Calculated properties

[HSE06] orthorhombic gallium aluminum nitride Ga2AlN3 (Imm2), N on the Ga site: double donor level (+2/+1) above E_v = 0.85 eV, double donor level (+2/+1) below E_c = 2.91 eV, donor level (+1/0) above E_v = 2.12 eV, donor level (+1/0) below E_c = 1.65 eV, acceptor level (0/−1) above E_v = 2.35 eV, acceptor level (0/−1) below E_c = 1.42 eV
[HSE06] orthorhombic hafnium selenide HfSe3 (130) surface (Cmcm), terminated by Se over Se (out of HfSe), Hf (out of HfSe), Se and Se, from the bulk band edges: E_vac − E_CBM = 4.63 eV
[r²SCAN+U] orthorhombic manganese chromium oxide MnCrO4 (011) surface (Cmcm), terminated by 4 O over Cr: surface energy σ = 0.49 J m⁻²
[r2SCAN] orthorhombic scandium gallium telluride Sc7Ga2Te2 (Imm2), neutral vacant Ga site, at the Ga-rich extreme: E_form = 2.65 eV
[r²SCAN+rVV10 with HSE06 band edges] monoclinic magnesium zinc telluride Mg2ZnTe3 (Cc), Zn on the Te site, crystallographic site 4a located at 0.38, 0.08, 0.14: ZPL of the conduction-band-to-defect transition (initial charge state +1) = 1.69 eV, lattice reorganization energy λ (e⁻ capture, initial q = +1) = 0.72 eV, average vibrational quantum for electron capture by a centre of charge +1 = 14 meV, lower bound on the Huang–Rhys factor S for electron capture in charge state +1 = 50.9, classical barrier height E_b for radiationless electron capture at defect charge +1 = 0.33 eV, PL peak position for radiative electron capture by the +1 charge state = 0.97 eV
[r²SCAN with HSE06 band edges] SrY2O4 (Cmcm), interstitial O, in the growth that favours it most: E_form (E_F at midgap) = 1.88 eV
[r2SCAN] hexagonal zirconium tin nitride Zr5Sn3N (0001) surface (P63/mcm), terminated by half a plane of Zr2N over Zr3Sn3: tensile surface stress τ averaged over in-plane directions = 1.6 N/m
[r²SCAN+rVV10] rhombohedral In3TeSe3 (11-23) surface (R-3), terminated by 2 Se over Se: tensile surface stress τ averaged over in-plane directions = 0.6 N/m
[HSE06] C (Fd-3m), Sn on C's site next to interstitial C (remark: Sn_C–C_i(-2) may not be converged; shallow levels aren't counted): lowest stable net charge = -2 e
[r²SCAN with HSE06 band edges] orthorhombic magnesium gallium fluoride MgGaF5 (C2221), S substituting for F, crystallographic site 4a located at 0.66, 0, 0 (remark: further charges may be stable): luminescence band width at 300 K for capture of a hole by the defect with charge -1 = 0.77 eV
[r2SCAN] tetragonal intermetallic Nb2AuSn (101) surface (I4/mmm), terminated by Sn over Nb: workfunction = 4.70 eV
[r²SCAN on a learned potential's paths] θ-CuAl2, Al hopping between interstitial positions, path: the easiest: diffusion barrier = 0.19 eV
[r²SCAN+rVV10 with HSE06 band edges] Ge2P2S6 (Pc), Cl on S's site, site 2a at 0.48 0.45 0.28: transition level (+1/−1) above E_v = 1.31 eV, transition level (+1/−1) below E_c = 1.58 eV
[DD-RSH-CAM] karrooite (MgTi2O5) (Cmcm), Ti on Mg's site (remark: further charges may be stable): double donor level (+2/+1) above E_v = 4.14 eV, double donor level (+2/+1) below E_c = 1.78 eV
[HSE06] monoclinic hafnium zirconium oxide HfZrO4 (Pc), La substituting for Hf complexed with Al substituting for Zr, compositionally ordered alloy (remark: the host may rearrange around Al_Zr–La_Hf(0)): defect magnetic moment μ in the q = 0 state = 0 μB
[r²SCAN with HSE06 band edges] hexagonal strontium gallium nitride Sr3GaN3 (P63/m), Ga interstitial (remark: further charges may be stable): triple donor level (+3/+2) above E_v = 0.20 eV, triple donor level (+3/+2) below E_c = 1.22 eV, double donor level (+2/+1) above E_v = 0.41 eV, double donor level (+2/+1) below E_c = 1.01 eV, donor level (+1/0) above E_v = 1.41 eV, donor level (+1/0) below E_c = 0.02 eV
[HSE06] nowackiite (Cu6Zn3As4S12), Se substituting for As, 9b (0.16, 0.12, 1.0): donor level (+1/0) above E_v = 0.28 eV, donor level (+1/0) below E_c = 1.36 eV, acceptor level (0/−1) above E_v = 0.64 eV, acceptor level (0/−1) below E_c = 0.99 eV, transition level (−1/−3) above E_v = 1.47 eV, transition level (−1/−3) below E_c = 0.17 eV
[HSE06] monoclinic ZrO2 (P21/c), vacant Zr site complexed with Ta substituting for Zr (remark: v_Zr can rearrange into a lower defect): binding energy E_b (Ta_Zr^{•} + Va_Zr′′′′ → (Ta_Zr-Va_Zr)′′′, energy released on pairing) = 1.04 eV
[r²SCAN+rVV10 with HSE06 band edges] CdGa4Sb4Se (R3m): p-type doping limit above the VBM = -0.47 eV, n-type Fermi-level limit below the conduction band edge = -0.04 eV
[r²SCAN with HSE06 band edges] tetragonal Ca4GeP4 (P42/nmc), Ge interstitial (remark: further charges may be stable): donor level (+1/0) above E_v = 0.78 eV, donor level (+1/0) below E_c = 0.03 eV
[r2SCAN] monoclinic scandium gallium nitride ScGa3N4 (010) surface (Cm), terminated by ScGa3N4 over ScGa3N4, from the bulk band edges: valence band maximum below the vacuum level = 5.29 eV
[r2SCAN] orthorhombic zirconium titanium nitride Zr2TiN (011) surface (Immm), terminated by half a plane of Ti over Zr: tensile surface stress τ averaged over in-plane directions = 1.9 N/m
[r2SCAN] orthorhombic chromium phosphide Cr8P5 (010) surface (Amm2), terminated by P over Cr and, on the other side, terminated by Cr over Cr and P: γ_avg = 1.24 J m⁻², directionally averaged mean tensile surface stress f = -0.3 N/m
[r²SCAN with HSE06 band edges] NaBS2O8 (P2/c), interstitial H: zero-phonon line (ZPL) for hole capture at q = -1 = 4.46 eV, lattice reorganization energy λ (h⁺ capture, initial q = -1) = 2.71 eV, peak emission energy E_em for hole capture at charge -1 (if radiative) = 1.76 eV, luminescence band width at 300 K for capture of a hole by the defect with charge -1 = 0.99 eV
[r2SCAN] tetragonal calcium silicide CaSi3 (001) surface (I4/mmm), terminated by 2 Ca over Ca: workfunction = 2.48 eV
[HSE06] cubic Y2O3, Ge substituting for Y complexed with Ca substituting for Y (remark: some electrons of Ca_Y–Ge_Y(-3) may be the host's own): triple acceptor level (−2/−3) above E_v = 5.33 eV, triple acceptor level (−2/−3) below E_c = 0.33 eV
[r2SCAN] rhombohedral EuBN2 (10-11) surface (R-3c), terminated by half a plane of N over BN, Eu, EuBN2, Eu, BN, 2 N and BN: magnetic moment within the atomic spheres of the uppermost Eu atoms = 6.22 μB
[r²SCAN with HSE06 band edges] OII-HfO2, O interstitial, in the growth regime where the defect forms most readily: ΔE_f(q = +2) with the Fermi energy at the VBM = 2.38 eV, ΔE_f(q = +1) with the Fermi energy at the VBM = 2.77 eV, ΔE_f(q = 0) with the Fermi energy at the VBM = 3.63 eV, ΔE_f(q = -1) with the Fermi energy at the VBM = 7.13 eV, ΔE_f(q = -2) with the Fermi energy at the VBM = 10.32 eV
[r2SCAN] Ag1.5Cu1.5AsS4 (Pmn21), random-alloy phase: E_form = -0.20 eV/atom
[r2SCAN] orthorhombic K2PO3F (101) surface (Pnma), terminated by 2 O over K: surface relaxation Δz of the outer O atoms (relative to the slab center, outward positive) = -0.09 Å
[r2SCAN] TiNb3O6 (R-3): energy above the hull (EAH) = 0.0 meV per atom, atomisation energy per atom = 6.89 eV/atom, density = 5.37 g cm⁻³
[r2SCAN] hP16-WB3 (0001) surface, terminated by W over 3 B: workfunction = 4.64 eV